Ba3Ru2O7 (I4/mmm) (on the lattice of Sr3Ru2O7) was studied in r2SCAN meta-GGA, where its net moment equals 0.35 μB per atom. cubic CdFeCs2Si6N6 (Fm-3m, No. 225) was studied in DFT-LDA, where its volume equals 26.2 Å³ per atom. Al3PAs2 (Imm2) was studied in B3LYP, where its theoretical band gap equals 2.78 eV. Within DFT (PBEsol), Hg3AsSe4I (P63mc) (at 3 GPa) is found to have a theoretical smallest direct gap of 1.206 eV. Within PET-OMat-S (machine-learned potential), orthorhombic ZrCaAs2Si2 (Imm2, No. 44) is found to have a lowest optical phonon at the zone centre (negative if imaginary) of -57.84 cm⁻¹. Within MACE-MPA-0 (machine-learned potential), trigonal TiVHfN3 (P3m1, No. 156) is found to have a bulk modulus of 245 GPa. Within GW (G0W0 from PBE), c-hafnia is found to have a theoretical band gap of 5.38 eV. In experiments on HfO2 (phase not stated), the band gap is 6.0 eV (gate dielectric). EuGe2-type calcium disilicide (-1.5% biaxial strain in the (11-20) plane) was studied in DFT (PBEsol), where its lowest optical phonon at the zone centre (negative if imaginary) equals 189.6 cm⁻¹. Within vdW-DF-cx, 3C-silicon carbide (F-43m, No. 216) (+3% uniaxial strain along [110]) is found to have a hole mass (harmonic mean over directions) of 0.502 m_e, an energy relative to the unstrained cell of 12.72 meV/atom and a uniaxial stress, positive in tension of 12.59 GPa. In the lab, unstrained SiC (3C, F-43m) shows a hole mass of 0.45 m_e. Within DFT (PBEsol), trigonal ZrWSe3Te (P3m1, No. 156) (on the lattice of WMoSe3Te) is found to have a density of states within about 0.2 eV of the Fermi level of 0.386 states/eV per atom. Within PBE+U, delafossite YCuO2 (R-3m) (-0.5% uniaxial strain along [0001]) is found to have a theoretical band gap of 3.14 eV. Experiment gives unstrained YCuO2 (phase not stated) an optical gap of 3.5 eV. tetragonal ordered BaZr0.5Ti0.5O3 (P4/mmm, No. 123) was studied in rigid-ion Morse (force field), where its volume equals 13.9 Å³ per atom.